Simulation summary

## an O vacancy with added H near the interface of Al2O3 on In-terminated InP(001), 0.1 Å into the amorphous Al2O3 from interface 1, the upper cation-terminated (001) face of InP against Al2O3
DFT (r2SCAN) results
remark: one site in one model; includes a wider rearrangement of the stack; the passivant doesn't stay bonded at the defect; a nearby site is lower; a lower state of another sort isn't counted; not checked against measurements
E_b,H (positive if bound) w.r.t. interstitial H 4.4 Å into amorphous Al₂O₃ at E_F = InP mid-gap: -0.24 eV